formula, symmetry, method, remark, energy relative to the Pc phase [meV atom⁻¹]
tetragonal BiAg₃Se₄, I4̄2m, hybrid DFT (HSE06), doubtful: it includes the strain energy of another functional's geometry, -66.92